First-principles data

We ran GGA-PBEsol on Cu1 Sn1 Sr1 (P6$_{3}$/mmc, no. 194) (on the lattice of SrCuGe) and found that its DOS within ~0.2 eV of E$_{F}$ is 0.676 states/eV per atom.